DFT results

TaC (space group F-43m) | PET-OMat-S (machine-learned potential) | heat of formation -0.11 eV per atom; vs experiment: TaC (Fm-3m): formation enthalpy -146.4 kJ/mol (single crystal, 298 K)
WSr2EuO6 (space group No. 14) | PBE+U | heat of formation -2.99 eV per atom
AuPd (space group No. 44) | r2SCAN meta-GGA | heat of formation -0.09 eV per atom
Al2Ni3Ti (space group No. 164) | PET-OMat-S (machine-learned potential) | heat of formation -0.60 eV per atom